First-principles data

PBEsol ΔSCF on r2SCAN+rVV10 geometries predicts that a surface Ti atom (bonded to 5 O, and to O of the adsorbate; 0.6 Å below the adsorbate-free surface's top heavy atom) beside intact adsorbed AlMe2(OiPr) on bare anatase TiO2(101) (coverage 0.86 per nm²) (remark: its lab check passed, but had no case like this; less sure, as electrons probably drifted into a level that the hole pulls down; less sure for a transition metal in a compound) has a Ti 2p3/2 chemical shift referenced to the substrate's own Ti 2p3/2 line of -0.02 eV.
r2SCAN ΔSCF on r2SCAN+rVV10 geometries predicts that a Ti atom (in Cl2Ti; bonded to 2 Cl, and to N of the surface) of the adsorbed product of the step TiCl3* → TiCl2* + Cl* (earlier: TiCl4 dissociates at its bond to Cl) on pristine TiN(100) (adsorbed at an areal density of 0.86/nm²) (remark: not checked against measurements; the product may have lower forms; less sure for a transition metal in a compound) has a Ti 2p3/2 BE shift from Ti with 4 bonded Cl neighbors in TiCl₄ vapor (WF of the adsorbate-free surface added) of -8.01 eV, a titanium 2p3/2 chemical shift (initial-state part, relative to titanium bonded to 4 Cl in TiCl₄ vapour, after adding the work function of the surface without adsorbates) of -4.47 eV and a final-state (FS) term of the Ti 2p3/2 CLS (ref. Ti bound to 4 Cl in TiCl₄ gas, adsorbate-free surface WF added) of -3.54 eV.